Calculated properties

amorphous indium-zinc oxide (1:1 In:Zn), O atom (bonded to 4 In at 2.21 to 2.30 Å), defect-free, melt-quenched sample 5 by r2SCAN (remark: such values missed their lab check; a learned potential made the glass) => ¹⁷O quadrupole coupling C_Q (eQV_zz/h) -1.93 MHz, quadrupolar asymmetry 0.47